Simulation summary

amorphous In-Ga-Zn oxide (In:Ga:Zn = 1:4:1), O atom (bonded to 2 Ga and 1 Zn; to 3 Ga and 1 Zn without the defect; 2.68 Å from the defect) at an O vacancy (charge 0; the missing O was bonded to 1 In, 1 Ga and 1 Zn; nearest metals In at 2.3 Å, Zn at 2.3 Å, Ga at 2.6 Å, Ga at 2.6 Å and Zn at 3.2 Å) by r²SCAN (remark: such values missed their lab check; a learned potential made the glass; it may ionize in a larger cell; includes a lasting rearrangement of the glass) -> quadrupole coupling C_Q of ¹⁷O 5.20 MHz, field-gradient asymmetry η 0.35
amorphous Ga-Zn mixed oxide with a molar Ga-to-Zn ratio of 1:5, O atom (bonded to 4 Zn at 1.94 to 1.97 Å), defect-free, quenched sample 3 by r2SCAN with semicore states (remark: such values missed their lab check; a learned potential made the glass) -> quadrupole coupling C_Q of ¹⁷O 1.71 MHz
amorphous In-Ga mixed oxide with a molar In-to-Ga ratio of 1:2, O atom (bonded to 3 Ga at 1.79 to 2.08 Å), defect-free, quenched sample 4 by LAK on r2SCAN geometries (remark: such values missed their lab check; a learned potential made the glass) -> quadrupole coupling C_Q of ¹⁷O 4.38 MHz
non-crystalline In–Ga–Zn oxide with [In]:[Ga]:[Zn] = 2:3:1, O atom (bonded to 3 Ga; 2.80 Å from the defect) at an O vacancy with one H 2.9 Å away (charge -1; as H on metal; the missing O was bonded to 1 In and 2 Ga; the metals nearest to the vacant site are Ga at 1.4 Å, Ga at 1.6 Å, In at 2.2 Å, Ga at 2.8 Å and Ga at 3.5 Å) by LAK on r2SCAN geometries (remark: such values missed their lab check; a learned potential made the glass; metals trap two of the electrons, and in HSE06 such forms are almost never as stable as charge +1) -> quadrupole coupling C_Q of ¹⁷O 5.06 MHz
amorphous In-Zn mixed oxide with a molar In-to-Zn ratio of 1:1, O atom (bonded to 3 In and 1 Zn; 2.45 Å from the defect) at interstitial H (charge -1; as H on metal; nearest metals Zn at 1.6 Å, Zn at 1.7 Å, In at 3.3 Å, Zn at 3.5 Å and In at 3.6 Å) by r²SCAN (remark: such values missed their lab check; a learned potential made the glass; usually not the lowest form at this charge) -> quadrupole coupling C_Q of ¹⁷O 1.39 MHz, field-gradient asymmetry η 0.29
amorphous In-Ga mixed oxide with a molar In-to-Ga ratio of 1:5, O atom (bonded to 1 In and 3 Ga; 3.84 Å from the defect) at an O vacancy (charge +2; the missing O was bonded to 3 Ga; nearest metals Ga at 2.1 Å, Ga at 2.5 Å, Ga at 2.8 Å, Ga at 3.1 Å and Ga at 3.2 Å) by r²SCAN (remark: such values missed their lab check; a learned potential made the glass) -> quadrupole coupling C_Q of ¹⁷O 1.63 MHz, field-gradient asymmetry η 0.88
amorphous In-Ga oxide (In:Ga = 1:1), O atom (bonded to 3 Ga; 2.35 Å from the defect) at an O vacancy holding two H (charge 0; as two H on metals; the missing O was bonded to 2 In and 2 Ga; nearest metals Ga at 2.2 Å, Ga at 2.2 Å, In at 2.3 Å, In at 2.8 Å and In at 3.4 Å) by HSE06 on r2SCAN geometries (remark: such values missed their lab check; a learned potential made the glass) -> quadrupole coupling C_Q of ¹⁷O 6.26 MHz
non-crystalline In–Ga–Zn oxide with [In]:[Ga]:[Zn] = 10:1:1, O atom (bonded to 4 In at 2.11 to 2.35 Å), defect-free, quenched sample 7 by LAK on r2SCAN geometries (remark: such values missed their lab check; a learned potential made the glass; the sign means little, as η is near 1) -> quadrupole coupling C_Q of ¹⁷O 2.26 MHz
amorphous In-Zn mixed oxide with a molar In-to-Zn ratio of 1:2, O atom (bonded to 2 In and 2 Zn at 1.91 to 2.46 Å), defect-free, quenched sample 4 by LAK on r2SCAN geometries (remark: such values missed their lab check; a learned potential made the glass) -> quadrupole coupling C_Q of ¹⁷O 3.53 MHz
amorphous Ga-Zn oxide (Ga:Zn = 5:1), O atom (bonded to 3 Ga at 1.82 to 1.92 Å) (the higher in coupling of 2 such), defect-free, quenched sample 4 by r2SCAN with semicore states (remark: such values missed their lab check; a learned potential made the glass) -> quadrupole coupling C_Q of ¹⁷O 5.73 MHz
amorphous Ga-Zn mixed oxide with a molar Ga-to-Zn ratio of 2:1, O atom (bonded to 2 Ga and 1 Zn; 3.84 Å from the defect) at an O vacancy with one H 4.1 Å away (charge -1; as H on metal; the missing O was bonded to 2 Ga and 1 Zn; the metals nearest to the vacant site are Zn at 1.3 Å, Ga at 1.4 Å, Ga at 2.5 Å, Ga at 3.3 Å and Ga at 3.7 Å) by r²SCAN (remark: such values missed their lab check; a learned potential made the glass; metals trap two of the electrons; includes a lasting rearrangement of the glass) -> quadrupole coupling C_Q of ¹⁷O 5.26 MHz, field-gradient asymmetry η 0.19
non-crystalline In–Ga–Zn oxide with [In]:[Ga]:[Zn] = 3:2:1, O atom (bonded to 4 In; 3.15 Å from the defect) at interstitial H (charge -1; as H on metal; nearest metals Ga at 1.5 Å, In at 2.3 Å, Ga at 3.4 Å, Ga at 3.7 Å and Zn at 3.8 Å) by r²SCAN (remark: such values missed their lab check; a learned potential made the glass; usually not the lowest form at this charge; includes a lasting rearrangement of the glass) -> quadrupole coupling C_Q of ¹⁷O -2.80 MHz, field-gradient asymmetry η 0.59
amorphous In-Ga mixed oxide with a molar In-to-Ga ratio of 3:1, O atom (bonded to 4 In; 3.55 Å from the defect) at interstitial H (charge -1; as H on metal; nearest metals Ga at 1.6 Å, In at 2.3 Å, In at 3.0 Å, Ga at 3.4 Å and In at 3.5 Å) by r²SCAN (remark: such values missed their lab check; a learned potential made the glass; usually not the lowest form at this charge; includes a lasting rearrangement of the glass) -> quadrupole coupling C_Q of ¹⁷O -1.63 MHz, field-gradient asymmetry η 0.28
amorphous In-Zn mixed oxide with a molar In-to-Zn ratio of 2:1, O atom (bonded to 3 In and 1 Zn; 3.93 Å from the defect) at interstitial H (charge +1; as a hydroxyl; nearest metals In at 2.6 Å, In at 2.6 Å, In at 2.6 Å, In at 2.7 Å and Zn at 2.8 Å) by LAK on r2SCAN geometries (remark: such values missed their lab check; a learned potential made the glass; includes a lasting rearrangement of the glass) -> quadrupole coupling C_Q of ¹⁷O 3.77 MHz
amorphous In-Ga-Zn oxide (In:Ga:Zn = 2:1:3), O atom (bonded to 1 In, 1 Ga and 1 Zn at 1.86 to 2.15 Å), defect-free, quenched sample 6 by LAK on r2SCAN geometries (remark: such values missed their lab check; a learned potential made the glass) -> quadrupole coupling C_Q of ¹⁷O 4.84 MHz
amorphous In-Ga oxide (In:Ga = 2:1), O atom (bonded to 3 In; 2.75 Å from the defect) at an O vacancy (charge +2; the missing O was bonded to 2 In and 2 Ga; nearest metals In at 2.1 Å, Ga at 2.2 Å, In at 2.2 Å, Ga at 2.5 Å and Ga at 3.7 Å) by HSE06 on r2SCAN geometries (remark: such values missed their lab check; a learned potential made the glass) -> quadrupole coupling C_Q of ¹⁷O 4.87 MHz
Ga2O3 with an amorphous structure, O atom (bonded to 3 Ga; 2.92 Å from the defect) at interstitial H (charge -1; as H on metal; nearest metals Ga at 1.5 Å, Ga at 2.6 Å, Ga at 2.6 Å, Ga at 2.7 Å and Ga at 3.4 Å) by r²SCAN (remark: such values missed their lab check; a learned potential made the glass; usually not the lowest form at this charge) -> quadrupole coupling C_Q of ¹⁷O 5.01 MHz, field-gradient asymmetry η 0.20
amorphous Ga-Zn oxide (Ga:Zn = 1:2), O atom (bonded to 2 Ga and 1 Zn; 2.91 Å from the defect) at interstitial H (charge +1; as a hydroxyl; nearest metals Zn at 2.3 Å, Zn at 2.5 Å, Ga at 2.6 Å, Zn at 2.8 Å and Ga at 2.9 Å) by HSE06 on r2SCAN geometries (remark: such values missed their lab check; a learned potential made the glass; includes a lasting rearrangement of the glass) -> quadrupole coupling C_Q of ¹⁷O 4.73 MHz
amorphous In-Zn mixed oxide with a molar In-to-Zn ratio of 1:3, O atom (bonded to 1 In and 3 Zn; 3.09 Å from the defect) at two interstitial H from a split H2 (charge 0; as one H on metal and a hydroxyl; the metals nearest to either H are Zn at 1.6 Å, Zn at 1.7 Å, Zn at 2.5 Å, Zn at 2.5 Å and In at 2.7 Å) by LAK on r2SCAN geometries (remark: such values missed their lab check; a learned potential made the glass; includes a lasting rearrangement of the glass) -> quadrupole coupling C_Q of ¹⁷O -2.05 MHz
In2O3 with an amorphous structure, O atom (bonded to 4 In at 2.22 to 2.32 Å), defect-free, quenched sample 5 by LAK on r2SCAN geometries (remark: such values missed their lab check; a learned potential made the glass; the sign means little, as η is near 1) -> quadrupole coupling C_Q of ¹⁷O 2.08 MHz
non-crystalline In–Ga–Zn oxide with [In]:[Ga]:[Zn] = 1:2:1, O atom (bonded to 2 Ga and 1 Zn; 2.92 Å from the defect) at interstitial H (charge -1; as H on metal; nearest metals Ga at 1.5 Å, Ga at 2.6 Å, Ga at 2.8 Å, Ga at 3.4 Å and Zn at 3.4 Å) by r²SCAN (remark: such values missed their lab check; a learned potential made the glass; usually not the lowest form at this charge; includes a lasting rearrangement of the glass) -> quadrupole coupling C_Q of ¹⁷O -5.43 MHz, field-gradient asymmetry η 0.65
non-crystalline In–Ga–Zn oxide with [In]:[Ga]:[Zn] = 3:1:2, O atom (neighbours Zn at 1.89 Å (which has 4 O), Zn at 1.91 Å (5 O), In at 2.10 Å (6 O); 3.59 Å from the defect) at an O vacancy with one H 3.3 Å away (charge -1; as H on metal; the missing O was bonded to 3 In and 1 Zn; the metals nearest to the vacant site are In at 1.7 Å, In at 2.1 Å, In at 2.5 Å, In at 2.7 Å and Zn at 3.7 Å) by LAK on r2SCAN geometries (remark: such values missed their lab check; a learned potential made the glass; it may ionize in a larger cell; metals trap two of the electrons, and in HSE06 such forms are almost never as stable as charge +1) -> quadrupole coupling C_Q of ¹⁷O 3.29 MHz, field-gradient asymmetry η 0.51
amorphous In-Ga-Zn oxide (In:Ga:Zn = 2:1:2), O atom (bonded to 3 In and 1 Ga; 3.29 Å from the defect) at an O vacancy (charge 0; the missing O was bonded to 2 In and 1 Ga; nearest metals In at 1.5 Å, In at 2.0 Å, Ga at 2.1 Å, Ga at 3.2 Å and Zn at 3.4 Å) by HSE06 on r2SCAN geometries (remark: such values missed their lab check; a learned potential made the glass) -> quadrupole coupling C_Q of ¹⁷O 3.37 MHz
non-crystalline In–Ga–Zn oxide with [In]:[Ga]:[Zn] = 4:1:1, O atom (bonded to 3 In and 1 Zn; 2.77 Å from the defect) at an O vacancy holding two H (charge +2; as one H on metal and a hydroxyl; the missing O was bonded to 3 In and 1 Zn; nearest metals In at 2.1 Å, In at 2.3 Å, Zn at 2.3 Å, In at 2.6 Å and Ga at 3.3 Å) by r²SCAN (remark: such values missed their lab check; a learned potential made the glass) -> quadrupole coupling C_Q of ¹⁷O 2.30 MHz, field-gradient asymmetry η 0.58
non-crystalline In–Ga–Zn oxide with [In]:[Ga]:[Zn] = 1:3:6, O atom (bonded to 1 Ga and 2 Zn at 1.82 to 1.92 Å), defect-free, quenched sample 7 by LAK on r2SCAN geometries (remark: such values missed their lab check; a learned potential made the glass) -> quadrupole coupling C_Q of ¹⁷O 5.04 MHz